First-principles data

RPBE on rescaled r²SCAN geometries gives interstitial P in Mo3Si (Pm-3n) (under 1 bar each of PH3 and H2, if no compound forms) (remark: not checked against measurements) a log₁₀ c$_{eq}$ (dissolved P atoms per host atom, T = 100 °C) of -67.6, a log₁₀ c$_{eq}$ (dissolved P atoms per host atom, T = 400 °C) of -36.9 and a log₁₀ c$_{eq}$ (dissolved P atoms per host atom, T = 800 °C) of -22.5. r²SCAN+rVV10 on rescaled r²SCAN geometries gives interstitial P in Ni3Al (Pm-3m) (under 1 bar each of PH3 and H2, if no compound forms) (remark: not checked against measurements; run without spin, though r2SCAN would give the crystal moments; beyond the dilute limit, so only a formal value) a log₁₀ c$_{eq}$ (dissolved P atoms per host atom, T = 800 °C) of -1.4. RPBE on rescaled r²SCAN geometries predicts that $\mathrm{P_{i}}$ in RhSi (#62) (host Si forced off its site and replaced there by P, exposed to 1 bar PH$_{3}$ + 1 bar H$_{2}$, compound formation suppressed) (remark: not checked against measurements; the lowest interstitial has a host atom off its site, which may take a high barrier to reach; in the undisturbed crystal it would dissolve less, bind to vacancies more strongly and perhaps move faster) has a log₁₀ c$_{eq}$ (dissolved P atoms per host atom, T = 100 °C) of -34.4, a log₁₀ c$_{eq}$ (dissolved P atoms per host atom, T = 400 °C) of -18.6 and a log₁₀ c$_{eq}$ (dissolved P atoms per host atom, T = 800 °C) of -11.2. r²SCAN+rVV10 on rescaled r²SCAN geometries gives $\mathrm{P_{i}}$ in Mo$_{3}$Al (#223) (at 1 bar P2, assuming no compound formation) (remark: not checked against measurements) a log₁₀ c$_{eq}$ (dissolved P atoms per host atom, T = 100 °C) of -48.9, a log₁₀ c$_{eq}$ (dissolved P atoms per host atom, T = 400 °C) of -29.0 and a log₁₀ c$_{eq}$ (dissolved P atoms per host atom, T = 800 °C) of -19.8. PBEsol on rescaled r²SCAN geometries predicts that $\mathrm{P_{i}}$ in TiSi$_{2}$ (#63) (host Si forced off its site and replaced there by P, exposed to 1 bar PH$_{3}$ + 1 bar H$_{2}$, compound formation suppressed) (remark: not checked against measurements; the lowest interstitial has a host atom off its site, which may take a high barrier to reach; in the undisturbed crystal it would dissolve less, bind to vacancies more strongly and perhaps move faster) has a log₁₀ c$_{eq}$ (dissolved P atoms per host atom, T = 100 °C) of -56.0, a log₁₀ c$_{eq}$ (dissolved P atoms per host atom, T = 400 °C) of -30.6 and a log₁₀ c$_{eq}$ (dissolved P atoms per host atom, T = 800 °C) of -18.6. r²SCAN on rescaled RPBE geometries gives one phosphorus atom captured by a single vacancy in Ni (#225) (FM, equilibrium vacancies, p(PH$_{3}$) = p(H$_{2}$) = 1 bar, compound formation neglected) (remark: not checked against measurements; this functional tends to overestimate metals' moments; beyond the dilute limit, so only a formal value) a log₁₀ c$_{eq}$ (dissolved P atoms per host atom, T = 100 °C) of 12.0, a log₁₀ c$_{eq}$ (dissolved P atoms per host atom, T = 400 °C) of 7.4 and a log₁₀ c$_{eq}$ (dissolved P atoms per host atom, T = 800 °C) of 5.4. RPBE on rescaled r²SCAN geometries predicts that interstitial P in Pt (Fm-3m) (under 1 bar each of PH3 and H2, if no compound forms) (remark: not checked against measurements; run without spin, though r2SCAN would give the crystal moments; beyond the dilute limit, so only a formal value) has a log₁₀ c$_{eq}$ (dissolved P atoms per host atom, T = 800 °C) of -1.9. DFT (r2SCAN) predicts that $\mathrm{P_{i}}$ in Al (#225) (p(PH$_{3}$) = p(H$_{2}$) = 1 bar, assuming no compound formation) (remark: not checked against measurements) has a log₁₀ c$_{eq}$ (dissolved P atoms per host atom, T = 100 °C) of -33.2, a log₁₀ c$_{eq}$ (dissolved P atoms per host atom, T = 400 °C) of -17.6 and a log₁₀ c$_{eq}$ (dissolved P atoms per host atom, T = 800 °C) of -10.3.